Simulation summary

[r2SCAN+U] triclinic MgMn2Fe2(PO4)4 in P1: average Bader charge of Mg = 1.78 e, average Bader charge of Mn = 1.76 e, average Bader charge of Fe = 1.79 e, average Bader charge of P = 3.87 e, average Bader charge of O = -1.52 e
[r2SCAN] tetragonal Y5Sc4Ga4 in I4/m: average Bader charge of Y = 1.29 e, average Bader charge of Sc = 1.03 e, average Bader charge of Ga = -2.54 e
[r2SCAN+U] trigonal CrTiTaO6 in P-31c: average Bader charge of Cr = 1.97 e, average Bader charge of Ti = 2.36 e, average Bader charge of Ta = 2.99 e, average Bader charge of O = -1.22 e
[r2SCAN] orthorhombic Sc4Ni2C5 in Pmm2: average Bader charge of Sc = 1.72 e, average Bader charge of Ni = -0.23 e, average Bader charge of C = -1.28 e
[r2SCAN] monoclinic Mn2Pd6Ag in C2/m: average Bader charge of Mn = 0.95 e, average Bader charge of Pd = -0.31 e, average Bader charge of Ag = -0.04 e
[r2SCAN] orthorhombic La2Ni2Si in Immm: average Bader charge of La = 1.21 e, average Bader charge of Ni = -0.81 e, average Bader charge of Si = -0.79 e
[r2SCAN+rVV10] monoclinic tantalum triselenide in P21/m: average Bader charge of Ta = 1.80 e, average Bader charge of Se = -0.60 e
[r2SCAN+U] trigonal CoVAsO6 in P-31c: average Bader charge of Co = 1.52 e, average Bader charge of V = 2.39 e, average Bader charge of As = 2.90 e, average Bader charge of O = -1.13 e
[r2SCAN] monoclinic CoRh2Pt8 in C2/m: average Bader charge of Co = 0.78 e, average Bader charge of Rh = 0.24 e, average Bader charge of Pt = -0.16 e
[r2SCAN] orthorhombic Fe2IrCu in Cmmm: average Bader charge of Fe = 0.57 e, average Bader charge of Ir = -1.02 e, average Bader charge of Cu = -0.11 e
[r2SCAN] orthorhombic LaIrZn2 in Cmcm: average Bader charge of La = 1.45 e, average Bader charge of Ir = -1.43 e, average Bader charge of Zn = -0.01 e
[r2SCAN] monoclinic RbCoScS3 in P21/m: average Bader charge of Rb = 0.83 e, average Bader charge of Co = 0.82 e, average Bader charge of Sc = 1.87 e, average Bader charge of S = -1.18 e
[r2SCAN] hexagonal ZnMoN2 in P63/mmc: average Bader charge of Zn = 1.26 e, average Bader charge of Mo = 1.71 e, average Bader charge of N = -1.48 e
[r2SCAN] tetragonal SmPd2As2 in I4/mmm: average Bader charge of Sm = 1.66 e, average Bader charge of Pd = -0.35 e, average Bader charge of As = -0.48 e
[r2SCAN] cubic Ba2RuIrGa6 in Fm-3m: average Bader charge of Ba = 1.04 e, average Bader charge of Ru = -0.99 e, average Bader charge of Ir = -1.49 e, average Bader charge of Ga = 0.06 e
[r2SCAN+U] tetragonal K2MnV2O7 in P-421m: average Bader charge of K = 0.88 e, average Bader charge of Mn = 1.56 e, average Bader charge of V = 2.26 e, average Bader charge of O = -1.12 e
[r2SCAN+rVV10] orthorhombic Cs2HgSn3Se8 in P212121: average Bader charge of Cs = 0.82 e, average Bader charge of Hg = 0.37 e, average Bader charge of Sn = 1.25 e, average Bader charge of Se = -0.72 e
[r2SCAN] Hf4AuGeN2 in P-6m2: average Bader charge of Hf = 1.69 e, average Bader charge of Au = -1.53 e, average Bader charge of Ge = -1.22 e, average Bader charge of N = -2.01 e
[r2SCAN+rVV10] Pt2S3 in R-3m: average Bader charge of Pt = 0.34 e, average Bader charge of S = -0.23 e
[r2SCAN] double perovskite LiSm2IrO6: average Bader charge of Li = 0.90 e, average Bader charge of Sm = 2.21 e, average Bader charge of Ir = 1.95 e, average Bader charge of O = -1.21 e
[r2SCAN] tetragonal La2PtZn3Ge4 in P-4m2: average Bader charge of La = 1.54 e, average Bader charge of Pt = -1.14 e, average Bader charge of Zn = 0.06 e, average Bader charge of Ge = -0.53 e
[r2SCAN] tetragonal Ca3InSn2 in P4/mmm: average Bader charge of Ca = 1.33 e, average Bader charge of In = -1.17 e, average Bader charge of Sn = -1.41 e
[r2SCAN] orthorhombic Y5Ir2Ag2 in Cmce: average Bader charge of Y = 1.59 e, average Bader charge of Ir = -2.35 e, average Bader charge of Ag = -1.62 e
[r2SCAN+U] tetragonal Zn3Mn9O16 in P-4m2: average Bader charge of Zn = 1.35 e, average Bader charge of Mn = 1.78 e, average Bader charge of O = -1.25 e